Relaxed structures from a DFT study of Zn(C2H5)2 adsorbed on Rh(111) precovered with 1.9 acac per nm²

They can include metastable forms and reference structures, such as a clean host or a free molecule. Learned potentials proposed many of the starting structures, and made any amorphous part.

A slab (C19H31O6Rh100Zn), relaxed in rev-vdW-DF2 with the first 50 atoms held:
157
Lattice="13.4753 0 0 -6.7377 11.67 0 0 0 27.5" pbc="T T F"
Rh 0 1.556 6
Rh 2.695 1.556 6
Rh 5.39 1.556 6
Rh 8.085 1.556 6
Rh 10.78 1.556 6
Rh -1.347 3.89 6
Rh 1.348 3.89 6
Rh 4.043 3.89 6
Rh 6.738 3.89 6
Rh 9.433 3.89 6
Rh -2.695 6.224 6
Rh 0 6.224 6
Rh 2.695 6.224 6
Rh 5.39 6.224 6
Rh 8.085 6.224 6
Rh -4.043 8.558 6
Rh -1.347 8.558 6
Rh 1.348 8.558 6
Rh 4.043 8.558 6
Rh 6.738 8.558 6
Rh -5.39 10.892 6
Rh -2.695 10.892 6
Rh 0 10.892 6
Rh 2.695 10.892 6
Rh 5.39 10.892 6
Rh 1.348 0.778 8.2
Rh 4.043 0.778 8.2
Rh 6.738 0.778 8.2
Rh 9.433 0.778 8.2
Rh 12.128 0.778 8.2
Rh 0 3.112 8.2
Rh 2.695 3.112 8.2
Rh 5.39 3.112 8.2
Rh 8.085 3.112 8.2
Rh 10.78 3.112 8.2
Rh -1.347 5.446 8.2
Rh 1.348 5.446 8.2
Rh 4.043 5.446 8.2
Rh 6.738 5.446 8.2
Rh 9.433 5.446 8.2
Rh -2.695 7.78 8.2
Rh 0 7.78 8.2
Rh 2.695 7.78 8.2
Rh 5.39 7.78 8.2
Rh 8.085 7.78 8.2
Rh -4.043 10.114 8.2
Rh -1.347 10.114 8.2
Rh 1.348 10.114 8.2
Rh 4.043 10.114 8.2
Rh 6.738 10.114 8.2
Rh 13.472 -0.001 10.348
Rh 12.128 2.33 10.342
Rh -2.683 4.67 10.338
Rh -2.683 9.335 10.332
Rh 5.398 0.002 10.368
Rh 1.354 2.34 10.372
Rh 4.043 2.322 10.383
Rh 6.723 2.329 10.384
Rh 9.42 2.33 10.362
Rh 0.02 4.655 10.371
Rh 2.704 4.662 10.363
Rh 5.384 4.669 10.377
Rh 8.073 4.678 10.357
Rh -4.043 7.002 10.379
Rh -1.312 6.985 10.394
Rh 1.372 6.985 10.395
Rh 4.048 7.024 10.387
Rh 6.725 6.999 10.435
Rh -5.376 9.323 10.362
Rh 0 9.332 10.381
Rh 2.703 9.34 10.375
Rh 5.395 9.337 10.362
Rh -4.069 11.656 10.389
Rh 1.347 11.66 10.408
Rh 4.02 11.657 10.363
Rh 2.675 1.532 12.514
Rh -0.004 1.569 12.514
Rh 8.097 1.577 12.545
Rh 10.805 1.565 12.531
Rh -1.368 3.871 12.508
Rh 6.76 3.909 12.527
Rh 9.436 3.921 12.507
Rh -2.67 6.179 12.5
Rh 2.728 6.288 12.539
Rh -1.335 8.531 12.531
Rh 6.815 8.54 12.535
Rh 1.343 8.571 12.504
Rh -2.69 10.94 12.545
Rh 5.392 10.94 12.545
Rh 5.411 1.566 12.619
Rh 4.042 3.865 12.61
Rh 0.041 6.214 12.598
Rh 5.394 6.232 12.57
Rh -3.965 8.584 12.554
Rh -5.412 10.875 12.584
Rh -0.019 10.878 12.649
Rh 2.705 10.919 12.595
Rh 1.338 3.851 12.669
Rh 8.128 6.22 12.681
Rh 4.07 8.61 12.691
O 3.701 5.868 14.339
O -2.47 8.865 14.268
O 7.072 9.754 14.264
O 0.687 5.93 14.549
C -2.33 10.227 14.48
C 5.8 10.266 14.491
Zn 9.569 2.484 14.614
C 3.54 4.542 14.599
C -0.875 10.613 14.622
O 2.855 10.599 14.632
O 5.635 1.334 14.711
C 2.174 3.977 14.665
C 0.883 4.632 14.737
C 8.56 6.557 14.713
C 4.793 9.17 14.652
H 9.587 6.186 14.889
H 8.567 7.648 14.867
C 3.398 9.42 14.865
C 6.19 0.261 15.125
H 2.175 2.977 15.115
H -1.204 4.178 15.063
H 5.188 8.248 15.101
H -0.293 9.809 15.099
H -0.184 0.467 15.246
H 5.544 4.158 15.319
H 1.557 8.355 15.255
H -4.325 10.407 15.302
H 3.442 0.181 15.544
H -0.096 2.837 15.51
C -0.219 3.928 15.498
H 7.54 4.795 15.482
H 6.54 6.268 15.474
C -3.304 10.753 15.517
C 5.796 11.383 15.511
H 11.546 0.188 15.556
C 4.505 4.012 15.634
C 7.561 5.885 15.63
C 2.564 8.476 15.689
H 4.351 2.942 15.812
H 3.022 7.485 15.774
H 1.387 11.586 15.948
C 7.165 0.367 16.258
H 7.312 1.413 16.548
C 9.668 2.973 16.539
H 10.15 3.966 16.535
H -0.215 4.305 16.538
H -3.006 10.368 16.512
H 6.043 10.97 16.508
H 4.345 4.566 16.579
H 7.832 6.07 16.688
H 2.446 8.921 16.694
H 8.628 3.131 16.864
H 0.06 11.456 17.121
H 11.462 1.91 17.202
H 9.963 1.001 17.455
C 10.401 2.012 17.471
H 10.366 2.364 18.518

A slab (C19H31O6Rh100Zn), relaxed in rev-vdW-DF2 with the first 50 atoms held:
157
Lattice="13.4753 0 0 -6.7377 11.67 0 0 0 27.5" pbc="T T F"
Rh 0 1.556 6
Rh 2.695 1.556 6
Rh 5.39 1.556 6
Rh 8.085 1.556 6
Rh 10.78 1.556 6
Rh -1.347 3.89 6
Rh 1.348 3.89 6
Rh 4.043 3.89 6
Rh 6.738 3.89 6
Rh 9.433 3.89 6
Rh -2.695 6.224 6
Rh 0 6.224 6
Rh 2.695 6.224 6
Rh 5.39 6.224 6
Rh 8.085 6.224 6
Rh -4.043 8.558 6
Rh -1.347 8.558 6
Rh 1.348 8.558 6
Rh 4.043 8.558 6
Rh 6.738 8.558 6
Rh -5.39 10.892 6
Rh -2.695 10.892 6
Rh 0 10.892 6
Rh 2.695 10.892 6
Rh 5.39 10.892 6
Rh 1.348 0.778 8.2
Rh 4.043 0.778 8.2
Rh 6.738 0.778 8.2
Rh 9.433 0.778 8.2
Rh 12.128 0.778 8.2
Rh 0 3.112 8.2
Rh 2.695 3.112 8.2
Rh 5.39 3.112 8.2
Rh 8.085 3.112 8.2
Rh 10.78 3.112 8.2
Rh -1.347 5.446 8.2
Rh 1.348 5.446 8.2
Rh 4.043 5.446 8.2
Rh 6.738 5.446 8.2
Rh 9.433 5.446 8.2
Rh -2.695 7.78 8.2
Rh 0 7.78 8.2
Rh 2.695 7.78 8.2
Rh 5.39 7.78 8.2
Rh 8.085 7.78 8.2
Rh -4.043 10.114 8.2
Rh -1.347 10.114 8.2
Rh 1.348 10.114 8.2
Rh 4.043 10.114 8.2
Rh 6.738 10.114 8.2
Rh 0.002 4.675 10.349
Rh 6.739 6.999 10.347
Rh -5.386 9.337 10.343
Rh 2.687 9.336 10.343
Rh 5.396 9.35 10.35
Rh 0.03 0.009 10.408
Rh 2.708 0.001 10.357
Rh 10.79 0.001 10.355
Rh 1.34 2.333 10.376
Rh 4.048 2.34 10.366
Rh 6.727 2.311 10.368
Rh 9.444 2.316 10.389
Rh 12.128 2.327 10.363
Rh -2.697 4.678 10.373
Rh 2.721 4.655 10.374
Rh 5.392 4.669 10.358
Rh 8.081 4.654 10.351
Rh -1.357 7.011 10.379
Rh 1.35 7.009 10.355
Rh 4.056 7.031 10.432
Rh 9.42 6.972 10.396
Rh -2.689 9.333 10.353
Rh -0.028 9.334 10.414
Rh 1.342 11.645 10.402
Rh -1.347 11.663 10.44
Rh 2.68 1.594 12.497
Rh 8.101 1.567 12.522
Rh -1.339 3.916 12.501
Rh 1.344 3.918 12.516
Rh 9.433 3.883 12.506
Rh 0.017 6.214 12.516
Rh 2.676 6.212 12.525
Rh -4.065 8.546 12.512
Rh 1.318 8.537 12.538
Rh 6.739 8.591 12.488
Rh 2.673 10.871 12.509
Rh 0.016 1.577 12.589
Rh 5.389 1.58 12.579
Rh 6.753 3.885 12.554
Rh -2.73 6.202 12.58
Rh 8.042 6.22 12.585
Rh 5.39 6.317 12.56
Rh 4.035 8.611 12.614
Rh -5.353 10.893 12.595
Rh -2.703 10.938 12.556
Rh 5.429 10.899 12.552
Rh 10.793 1.573 12.687
Rh 4.048 3.922 12.699
Rh -1.366 8.545 12.695
Rh 0.016 10.901 12.722
O 6.604 5.942 14.273
O 3.592 10.113 14.288
O -3.914 10.506 14.285
C 6.38 4.587 14.498
C -3.74 9.143 14.484
C 4.673 10.96 14.509
C 10.957 0.709 14.648
H 7.589 0.889 14.586
O -0.315 1.681 14.619
O 5.085 1.91 14.577
C 4.917 4.307 14.64
O -2.567 6.396 14.63
C -2.298 8.789 14.643
Zn 2.743 7.56 14.66
C 0.602 11.469 14.685
C 11.872 1.796 14.847
C 4.357 2.995 14.784
C -1.844 7.453 14.891
H 1.543 10.938 14.88
H 9.973 0.824 15.123
H 4.344 5.128 15.088
H 7.722 8.706 15.134
H -1.704 9.579 15.106
H 2.499 1.947 15.158
H -1.637 3.938 15.178
H 8.362 4.246 15.275
H -0.068 6.336 15.374
H 5.821 9.366 15.37
C 7.319 4.01 15.536
C -4.72 8.536 15.462
C 3.085 2.787 15.569
H 7.192 2.922 15.614
C 11.452 3.011 15.634
H 2.457 3.688 15.584
H 8.919 7.454 15.552
C 5.617 10.428 15.562
H 6.559 10.992 15.573
H -1.38 11.582 15.647
H 10.361 3.088 15.723
C -0.626 7.213 15.74
H 0.04 8.085 15.768
C -0.343 11.293 15.864
H -0.312 10.259 16.242
H 7.094 4.468 16.518
H -4.585 9.014 16.451
H 3.357 2.519 16.607
H -1.583 2.93 16.644
C 2.859 7.636 16.636
H 5.136 10.511 16.556
H 6.732 0.267 16.698
H 5.057 7.577 16.717
H -0.964 6.99 16.768
H 2.708 8.704 16.868
H 4.279 6.036 17.109
H 2.005 7.084 17.057
C 4.182 7.128 17.212
H 4.266 7.356 18.29

A slab (C19H31O6Rh100Zn), relaxed in rev-vdW-DF2 with the first 50 atoms held:
157
Lattice="13.4753 0 0 -6.7377 11.67 0 0 0 27.5" pbc="T T F"
Rh 0 1.556 6
Rh 2.695 1.556 6
Rh 5.39 1.556 6
Rh 8.085 1.556 6
Rh 10.78 1.556 6
Rh -1.347 3.89 6
Rh 1.348 3.89 6
Rh 4.043 3.89 6
Rh 6.738 3.89 6
Rh 9.433 3.89 6
Rh -2.695 6.224 6
Rh 0 6.224 6
Rh 2.695 6.224 6
Rh 5.39 6.224 6
Rh 8.085 6.224 6
Rh -4.043 8.558 6
Rh -1.347 8.558 6
Rh 1.348 8.558 6
Rh 4.043 8.558 6
Rh 6.738 8.558 6
Rh -5.39 10.892 6
Rh -2.695 10.892 6
Rh 0 10.892 6
Rh 2.695 10.892 6
Rh 5.39 10.892 6
Rh 1.348 0.778 8.2
Rh 4.043 0.778 8.2
Rh 6.738 0.778 8.2
Rh 9.433 0.778 8.2
Rh 12.128 0.778 8.2
Rh 0 3.112 8.2
Rh 2.695 3.112 8.2
Rh 5.39 3.112 8.2
Rh 8.085 3.112 8.2
Rh 10.78 3.112 8.2
Rh -1.347 5.446 8.2
Rh 1.348 5.446 8.2
Rh 4.043 5.446 8.2
Rh 6.738 5.446 8.2
Rh 9.433 5.446 8.2
Rh -2.695 7.78 8.2
Rh 0 7.78 8.2
Rh 2.695 7.78 8.2
Rh 5.39 7.78 8.2
Rh 8.085 7.78 8.2
Rh -4.043 10.114 8.2
Rh -1.347 10.114 8.2
Rh 1.348 10.114 8.2
Rh 4.043 10.114 8.2
Rh 6.738 10.114 8.2
Rh 8.087 0.007 10.348
Rh 1.349 2.331 10.347
Rh 0.006 4.682 10.349
Rh 2.699 4.669 10.343
Rh 10.772 4.668 10.343
Rh 0.002 0.001 10.358
Rh 5.388 0.01 10.373
Rh 4.03 2.304 10.396
Rh 6.728 2.343 10.379
Rh 9.436 2.341 10.355
Rh -1.334 2.363 10.432
Rh 5.397 4.665 10.353
Rh 8.058 4.666 10.415
Rh -1.337 7.002 10.355
Rh 1.378 7.011 10.408
Rh 4.056 7.003 10.357
Rh 6.739 6.995 10.44
Rh 9.427 6.977 10.402
Rh -2.684 9.317 10.389
Rh 0 9.329 10.363
Rh 2.688 9.335 10.376
Rh 5.396 9.342 10.366
Rh 8.075 9.313 10.368
Rh -4.047 11.656 10.352
Rh 4.068 11.657 10.374
Rh 8.102 1.546 12.516
Rh 10.761 1.543 12.525
Rh 1.349 3.924 12.488
Rh 4.02 3.879 12.512
Rh 9.404 3.869 12.539
Rh -2.717 6.204 12.509
Rh -4.027 8.57 12.522
Rh 4.028 8.596 12.497
Rh -2.695 10.885 12.506
Rh 0.009 10.918 12.501
Rh 2.691 10.92 12.516
Rh 5.356 1.534 12.581
Rh 0 1.649 12.56
Rh 2.652 1.552 12.585
Rh -1.355 3.944 12.613
Rh 0.039 6.232 12.551
Rh 2.732 6.224 12.596
Rh 5.382 6.27 12.556
Rh 1.363 8.579 12.589
Rh 6.736 8.582 12.579
Rh -5.375 10.888 12.554
Rh 6.719 3.877 12.696
Rh 8.102 6.233 12.721
Rh -1.335 8.575 12.687
Rh 5.395 10.924 12.699
O 1.212 1.274 14.274
O -1.797 5.447 14.289
O 4.17 5.839 14.285
C 4.346 4.476 14.485
C -0.716 6.293 14.509
C -5.749 11.589 14.499
O 5.522 1.73 14.629
C 5.789 4.124 14.643
C -1.17 7.713 14.649
H -4.537 7.892 14.584
O 1.032 8.687 14.62
O 6.434 8.911 14.577
C 6.263 11.308 14.64
Zn 10.846 2.89 14.661
C 8.689 6.802 14.684
C -0.255 8.8 14.849
C 5.705 9.995 14.785
C 6.245 2.788 14.888
H 9.631 6.272 14.878
H 12.426 0.459 15.087
H 2.334 4.036 15.137
H 6.382 4.915 15.105
H -2.155 7.827 15.124
H 3.849 8.945 15.159
H -0.29 10.941 15.184
H -3.768 11.249 15.278
H 8.024 1.674 15.364
H 0.436 4.7 15.366
C 3.369 3.867 15.464
C -4.811 11.011 15.537
H 3.534 2.787 15.554
C 0.23 5.762 15.56
H 1.171 6.327 15.57
H 6.709 6.915 15.649
C 4.433 9.785 15.57
H -4.937 9.923 15.614
C -0.678 10.013 15.637
H 3.803 10.686 15.583
C 7.466 2.549 15.734
H -1.769 10.09 15.724
H 8.13 3.422 15.761
C 7.746 6.626 15.865
H 7.779 5.592 16.242
H 3.504 4.346 16.453
H -5.038 11.468 16.519
C 10.962 2.954 16.638
H -0.25 5.843 16.555
H 4.706 9.519 16.608
H -0.24 9.93 16.648
H -0.314 2.929 16.729
H 8.085 7.27 16.698
H 7.131 2.323 16.763
H 10.794 4.018 16.878
H 12.407 1.373 17.099
H 10.116 2.385 17.054
C -1.184 2.462 17.214
H -1.109 2.678 18.295

A slab (C19H31O6Rh100Zn), relaxed in rev-vdW-DF2 with the first 50 atoms held:
157
Lattice="13.4753 0 0 -6.7377 11.67 0 0 0 27.5" pbc="T T F"
Rh 0 1.556 6
Rh 2.695 1.556 6
Rh 5.39 1.556 6
Rh 8.085 1.556 6
Rh 10.78 1.556 6
Rh -1.347 3.89 6
Rh 1.348 3.89 6
Rh 4.043 3.89 6
Rh 6.738 3.89 6
Rh 9.433 3.89 6
Rh -2.695 6.224 6
Rh 0 6.224 6
Rh 2.695 6.224 6
Rh 5.39 6.224 6
Rh 8.085 6.224 6
Rh -4.043 8.558 6
Rh -1.347 8.558 6
Rh 1.348 8.558 6
Rh 4.043 8.558 6
Rh 6.738 8.558 6
Rh -5.39 10.892 6
Rh -2.695 10.892 6
Rh 0 10.892 6
Rh 2.695 10.892 6
Rh 5.39 10.892 6
Rh 1.348 0.778 8.2
Rh 4.043 0.778 8.2
Rh 6.738 0.778 8.2
Rh 9.433 0.778 8.2
Rh 12.128 0.778 8.2
Rh 0 3.112 8.2
Rh 2.695 3.112 8.2
Rh 5.39 3.112 8.2
Rh 8.085 3.112 8.2
Rh 10.78 3.112 8.2
Rh -1.347 5.446 8.2
Rh 1.348 5.446 8.2
Rh 4.043 5.446 8.2
Rh 6.738 5.446 8.2
Rh 9.433 5.446 8.2
Rh -2.695 7.78 8.2
Rh 0 7.78 8.2
Rh 2.695 7.78 8.2
Rh 5.39 7.78 8.2
Rh 8.085 7.78 8.2
Rh -4.043 10.114 8.2
Rh -1.347 10.114 8.2
Rh 1.348 10.114 8.2
Rh 4.043 10.114 8.2
Rh 6.738 10.114 8.2
Rh -2.688 4.669 10.348
Rh 5.394 4.668 10.347
Rh 1.342 6.996 10.344
Rh -0.002 0.003 10.385
Rh 2.712 -0.001 10.392
Rh 5.399 0.003 10.357
Rh 8.093 0.018 10.371
Rh -1.34 2.331 10.37
Rh 1.347 2.347 10.415
Rh 4.062 2.32 10.382
Rh 6.74 2.328 10.373
Rh 9.42 2.323 10.387
Rh 0.001 4.671 10.36
Rh 2.689 4.665 10.384
Rh 8.084 4.672 10.352
Rh -1.343 7.025 10.416
Rh 4.045 6.997 10.357
Rh 6.745 7.011 10.386
Rh 9.422 6.999 10.361
Rh -2.702 9.336 10.355
Rh 0.009 9.34 10.354
Rh 2.704 9.332 10.371
Rh 5.374 9.326 10.405
Rh 8.07 9.343 10.377
Rh 4.053 11.659 10.35
Rh 10.787 1.528 12.519
Rh 2.728 1.563 12.511
Rh -1.368 3.896 12.525
Rh 4.067 3.878 12.519
Rh 6.75 3.92 12.512
Rh 9.426 3.901 12.516
Rh -2.687 6.209 12.521
Rh 5.425 6.191 12.504
Rh -4.057 8.546 12.507
Rh 1.329 8.577 12.501
Rh -2.734 10.862 12.546
Rh 2.712 10.892 12.512
Rh -0.023 1.573 12.597
Rh 8.101 1.551 12.613
Rh 1.363 3.908 12.616
Rh -0.009 6.217 12.6
Rh 2.728 6.211 12.587
Rh 4.006 8.537 12.602
Rh -1.362 8.586 12.598
Rh 6.722 8.553 12.562
Rh -5.387 10.936 12.588
Rh 0.033 10.883 12.554
Rh 5.409 1.558 12.71
Rh 8.126 6.217 12.663
Rh 5.403 10.881 12.66
O -1.817 9.995 14.28
C 1.631 6.797 14.405
O 6.45 8.928 14.526
C -0.745 10.858 14.501
C 5.52 0.599 14.637
O 7.708 1.62 14.638
Zn 10.681 3.01 14.615
O 1.041 4.453 14.593
C 8.869 6.755 14.558
H 1.22 7.82 14.55
H -4.491 7.867 14.618
O 3.709 7.961 14.571
C 6.28 10.254 14.611
O 0.153 1.554 14.684
C 0.655 5.723 14.669
H -3.59 6.325 14.705
C 3.083 6.793 14.654
C -5.849 10.953 14.669
C 6.408 1.707 14.841
C 0.952 0.66 15.108
H 4.524 0.697 15.087
H -5.099 10.304 15.146
H 6.329 3.825 15.217
H 4.773 5.636 15.283
H 0.464 9.322 15.429
H 4.283 10.098 15.425
H 11.717 0.084 15.523
H 3.187 4.819 15.53
H -1.29 5.312 15.5
H 6.922 6.696 15.533
C 3.72 5.778 15.566
H -0.83 7.042 15.556
C 0.207 10.378 15.576
C 5.197 10.681 15.593
H 1.127 10.978 15.578
H 4.859 2.94 15.73
C 5.953 2.888 15.657
H 7.881 5.183 15.683
C -0.457 6.012 15.653
C 7.933 6.281 15.659
H 2.296 2.087 15.975
C 1.913 1.078 16.186
H 2.731 0.357 16.309
C 10.567 3.146 16.586
H 3.698 6.173 16.598
H 8.31 6.618 16.643
H -0.284 10.475 16.563
H 5.562 10.459 16.616
H 6.383 2.798 16.671
H -0.072 5.868 16.68
H 10.304 4.197 16.792
H 9.693 2.532 16.858
H -0.758 3.261 17.006
H 1.355 1.13 17.137
H 12.024 1.649 17.226
C 11.821 2.723 17.349
H 11.713 2.911 18.433

A slab (C19H31O6Rh100Zn), relaxed in rev-vdW-DF2 with the first 50 atoms held:
157
Lattice="13.4753 0 0 -6.7377 11.67 0 0 0 27.5" pbc="T T F"
Rh 0 1.556 6
Rh 2.695 1.556 6
Rh 5.39 1.556 6
Rh 8.085 1.556 6
Rh 10.78 1.556 6
Rh -1.347 3.89 6
Rh 1.348 3.89 6
Rh 4.043 3.89 6
Rh 6.738 3.89 6
Rh 9.433 3.89 6
Rh -2.695 6.224 6
Rh 0 6.224 6
Rh 2.695 6.224 6
Rh 5.39 6.224 6
Rh 8.085 6.224 6
Rh -4.043 8.558 6
Rh -1.347 8.558 6
Rh 1.348 8.558 6
Rh 4.043 8.558 6
Rh 6.738 8.558 6
Rh -5.39 10.892 6
Rh -2.695 10.892 6
Rh 0 10.892 6
Rh 2.695 10.892 6
Rh 5.39 10.892 6
Rh 1.348 0.778 8.2
Rh 4.043 0.778 8.2
Rh 6.738 0.778 8.2
Rh 9.433 0.778 8.2
Rh 12.128 0.778 8.2
Rh 0 3.112 8.2
Rh 2.695 3.112 8.2
Rh 5.39 3.112 8.2
Rh 8.085 3.112 8.2
Rh 10.78 3.112 8.2
Rh -1.347 5.446 8.2
Rh 1.348 5.446 8.2
Rh 4.043 5.446 8.2
Rh 6.738 5.446 8.2
Rh 9.433 5.446 8.2
Rh -2.695 7.78 8.2
Rh 0 7.78 8.2
Rh 2.695 7.78 8.2
Rh 5.39 7.78 8.2
Rh 8.085 7.78 8.2
Rh -4.043 10.114 8.2
Rh -1.347 10.114 8.2
Rh 1.348 10.114 8.2
Rh 4.043 10.114 8.2
Rh 6.738 10.114 8.2
Rh 0.001 4.667 10.35
Rh 1.356 6.996 10.349
Rh 6.744 6.998 10.348
Rh -5.385 9.336 10.349
Rh 2.696 9.335 10.342
Rh 0.025 0.008 10.415
Rh 2.698 0.002 10.351
Rh 5.372 0.004 10.407
Rh 10.791 -0.001 10.358
Rh 1.335 2.329 10.382
Rh 4.045 2.342 10.367
Rh 6.731 2.316 10.365
Rh 9.457 2.322 10.38
Rh 12.127 2.326 10.369
Rh -2.695 4.68 10.382
Rh 2.722 4.656 10.386
Rh 5.394 4.668 10.36
Rh 8.086 4.655 10.352
Rh -1.358 7.005 10.369
Rh 4.061 7.024 10.426
Rh 9.425 6.973 10.409
Rh -2.696 9.329 10.353
Rh -0.027 9.323 10.383
Rh 5.397 9.347 10.355
Rh 1.356 11.654 10.382
Rh 2.68 1.593 12.501
Rh 8.095 1.559 12.511
Rh -1.34 3.91 12.508
Rh 1.347 3.912 12.523
Rh 9.435 3.877 12.51
Rh 0.021 6.211 12.504
Rh 2.686 6.224 12.523
Rh 1.316 8.53 12.507
Rh -4.058 8.552 12.537
Rh 6.739 8.588 12.492
Rh -0.013 10.886 12.515
Rh 2.62 10.859 12.544
Rh -2.702 10.952 12.55
Rh 0.003 1.572 12.611
Rh 5.414 1.566 12.585
Rh 6.765 3.881 12.55
Rh -2.716 6.213 12.603
Rh 8.049 6.222 12.59
Rh 5.387 6.315 12.557
Rh 4.003 8.592 12.606
Rh -5.362 10.891 12.597
Rh 5.406 10.882 12.558
Rh 10.776 1.55 12.703
Rh 4.061 3.907 12.71
Rh -1.356 8.554 12.701
O 6.605 5.943 14.267
O 3.522 10.009 14.254
O -3.91 10.55 14.278
C 6.408 4.587 14.496
C -3.68 9.199 14.503
C 4.596 10.86 14.498
C 10.875 0.605 14.642
O -0.408 1.626 14.634
O 5.213 1.873 14.594
C 4.955 4.271 14.649
O -2.413 6.505 14.614
C -2.221 8.913 14.652
C 11.759 1.722 14.814
C 4.452 2.935 14.792
C -1.689 7.59 14.822
H 9.875 0.707 15.088
H 4.361 5.072 15.112
H -1.644 9.733 15.102
H 2.65 1.806 15.158
H -1.76 3.86 15.195
H 0.158 6.537 15.201
H 7.805 8.718 15.195
H 8.399 4.329 15.268
H 5.739 9.25 15.341
H 7.307 2.924 15.548
C 7.372 4.02 15.516
C -4.625 8.565 15.497
C 5.539 10.312 15.541
C 3.182 2.686 15.561
C 11.286 2.924 15.592
H 10.192 3.002 15.593
H 2.515 3.558 15.551
C -0.421 7.383 15.611
H 9.042 7.487 15.574
H 0.212 8.281 15.626
H 6.48 10.874 15.555
H 7.122 4.424 16.515
H -4.477 9.037 16.486
H 5.065 10.391 16.538
H -5.196 11.588 16.545
H 3.464 2.451 16.605
H 11.634 2.82 16.635
H -0.698 7.119 16.648
H 0.299 4.323 16.659
C 1.441 0.205 17.606
Zn 0.91 2.083 17.619
C 0.561 4.008 17.684
H 3.603 0.46 17.915
H 1.533 4.486 17.904
H -6.114 11.258 18.018
H -3.719 10.508 18.305
C -3.985 11.58 18.349
H -1.492 4.091 18.474
C -0.493 4.505 18.683
H -0.595 5.604 18.666
H 2.7 0.181 19.414
H -0.241 4.224 19.717

A slab (C19H31O6Rh100Zn), relaxed in rev-vdW-DF2 with the first 50 atoms held:
157
Lattice="13.4753 0 0 -6.7377 11.67 0 0 0 30" pbc="T T F"
Rh 0 1.556 6
Rh 2.695 1.556 6
Rh 5.39 1.556 6
Rh 8.085 1.556 6
Rh 10.78 1.556 6
Rh -1.347 3.89 6
Rh 1.348 3.89 6
Rh 4.043 3.89 6
Rh 6.738 3.89 6
Rh 9.433 3.89 6
Rh -2.695 6.224 6
Rh 0 6.224 6
Rh 2.695 6.224 6
Rh 5.39 6.224 6
Rh 8.085 6.224 6
Rh -4.043 8.558 6
Rh -1.347 8.558 6
Rh 1.348 8.558 6
Rh 4.043 8.558 6
Rh 6.738 8.558 6
Rh -5.39 10.892 6
Rh -2.695 10.892 6
Rh 0 10.892 6
Rh 2.695 10.892 6
Rh 5.39 10.892 6
Rh 1.348 0.778 8.2
Rh 4.043 0.778 8.2
Rh 6.738 0.778 8.2
Rh 9.433 0.778 8.2
Rh 12.128 0.778 8.2
Rh 0 3.112 8.2
Rh 2.695 3.112 8.2
Rh 5.39 3.112 8.2
Rh 8.085 3.112 8.2
Rh 10.78 3.112 8.2
Rh -1.347 5.446 8.2
Rh 1.348 5.446 8.2
Rh 4.043 5.446 8.2
Rh 6.738 5.446 8.2
Rh 9.433 5.446 8.2
Rh -2.695 7.78 8.2
Rh 0 7.78 8.2
Rh 2.695 7.78 8.2
Rh 5.39 7.78 8.2
Rh 8.085 7.78 8.2
Rh -4.043 10.114 8.2
Rh -1.347 10.114 8.2
Rh 1.348 10.114 8.2
Rh 4.043 10.114 8.2
Rh 6.738 10.114 8.2
Rh 2.7 0.001 10.35
Rh 0.001 4.668 10.348
Rh 1.357 6.997 10.349
Rh -5.385 9.334 10.349
Rh 2.697 9.336 10.345
Rh 0.026 0.006 10.411
Rh 5.374 0.004 10.408
Rh 10.791 0 10.359
Rh 1.337 2.329 10.379
Rh 4.046 2.343 10.368
Rh 6.73 2.315 10.369
Rh 9.456 2.322 10.382
Rh 12.127 2.326 10.367
Rh -2.696 4.68 10.382
Rh 2.722 4.658 10.385
Rh 5.393 4.668 10.36
Rh 8.084 4.654 10.354
Rh -1.357 7.005 10.368
Rh 4.063 7.025 10.427
Rh 6.744 6.997 10.35
Rh 9.425 6.971 10.41
Rh -2.696 9.328 10.353
Rh -0.026 9.323 10.384
Rh 5.398 9.347 10.355
Rh 1.357 11.653 10.384
Rh 2.681 1.593 12.498
Rh 8.095 1.558 12.514
Rh -1.339 3.91 12.507
Rh 1.347 3.913 12.52
Rh 9.434 3.878 12.512
Rh 0.023 6.212 12.502
Rh 2.687 6.226 12.523
Rh -4.058 8.548 12.538
Rh 1.32 8.533 12.508
Rh 6.738 8.586 12.492
Rh -0.01 10.887 12.517
Rh -2.701 10.951 12.547
Rh 0.008 1.57 12.594
Rh 5.411 1.566 12.595
Rh 6.757 3.877 12.552
Rh -2.715 6.212 12.605
Rh 8.049 6.218 12.593
Rh 5.387 6.311 12.56
Rh 4.007 8.595 12.608
Rh -5.359 10.888 12.594
Rh 2.626 10.864 12.551
Rh 5.41 10.886 12.556
Rh 10.779 1.557 12.703
Rh 4.053 3.906 12.712
Rh -1.356 8.554 12.699
O 6.587 5.919 14.275
O 3.544 10.045 14.267
O -3.908 10.548 14.273
C 6.385 4.563 14.501
C -3.677 9.198 14.5
C 4.621 10.892 14.505
O -0.356 1.62 14.615
O 5.152 1.852 14.607
O -2.4 6.505 14.617
C 10.914 0.643 14.655
C 4.928 4.254 14.658
C -2.217 8.915 14.653
C 11.826 1.737 14.835
C 4.412 2.923 14.823
C -1.677 7.595 14.811
H 9.923 0.756 15.116
H 4.344 5.064 15.118
H 0.186 6.556 15.145
H -1.641 9.739 15.098
H 2.581 1.839 15.207
H -1.666 3.878 15.186
H 7.807 8.695 15.173
H 8.38 4.287 15.262
H 5.771 9.281 15.339
C 7.35 3.991 15.517
C -4.626 8.57 15.495
C 5.569 10.342 15.545
C 3.148 2.692 15.615
H 7.274 2.896 15.552
C 11.409 2.95 15.63
H 2.502 3.58 15.635
C -0.392 7.392 15.576
H 9.061 7.498 15.604
H 0.234 8.294 15.589
H 6.511 10.906 15.56
H 10.319 3.035 15.715
H 7.109 4.4 16.517
H -4.5 9.065 16.475
H 5.093 10.414 16.541
H 3.433 2.429 16.649
H -1.63 2.851 16.641
H -0.65 7.117 16.615
H -2.988 6.261 17.621
H -2.621 7.956 17.9
C -2.841 7.008 18.423
H 8.479 7.388 18.626
C -4.121 7.156 19.257
Zn -1.237 6.506 19.412
H 1.203 5.958 19.577
H 9.111 6.236 19.81
H -4.034 7.964 19.999
C 0.409 6.034 20.341
H 0.305 5.021 20.762
H 0.935 8.048 21.046
C 0.827 7.025 21.438
H 1.793 6.754 21.895
H 0.087 7.07 22.251
